{"compound": "Al1 Ga1 In2 S6", "space_group": "C2/c", "method": "PET-OMAD-S (machine-learned potential)", "lowest optical phonon at the zone centre (negative if imaginary) [cm⁻¹]": 42.02}
{"compound": "B1 Ca3 Ir2 (100) surface", "space_group": "C2/c", "system": "13.4 Å film", "method": "r²SCAN", "density of states within about 0.2 eV of the Fermi level [states/eV per atom]": 0.455}
{"compound": "TaPd6Cu5", "system": "(010) film, about 12 Å thick ({110} on the underlying tetragonal axes), with Ni for the outermost Cu", "method": "GGA-PBEsol", "mean distance to the nearest neighbour [Å]": 2.559, "height between the outermost atoms [Å]": 9.729, "distance from a replaced site to the nearest atom of the rest of the film [Å]": 2.497}
{"compound": "TiNiCu2", "space_group": "P21/m", "system": "(010) surface, 5.6 Å film", "method": "DFT-LDA", "work function [eV]": 4.27}